Computed values

Ta4Ti9NaNS25 [P1] by DFT (r2SCAN) -> bulk elastic modulus 25 GPa
Rh4Y5Ge10 [P4/mbm] by DFT (r2SCAN) -> mean atomic volume 19.1 A^3/atom